DFT (PBEsol) run on CoVO4 (C2/m, monoclinic), point defect Sn_V, sublattice concentration 1/6 (remark: doubtful) finished: substitution energy = 4.58 eV
WC run on YScPd2, (110)-cut slab, film thickness ~7 Å finished: work function = 3.02 eV